* barium chlorate (Ba(ClO3)2) (space group Fdd2, no. 43): r2SCAN meta-GGA absolute value of the nuclear quadrupole coupling constant of chlorine 57.0 MHz, highest nuclear quadrupole resonance frequency of chlorine 28.5 MHz
* CaNiSn3 (space group I4mm): r2SCAN meta-GGA nearest-neighbour bond length d(Ni–Sn) 2.45 Å, nearest-neighbour bond length d(Ca–Sn) 3.37 Å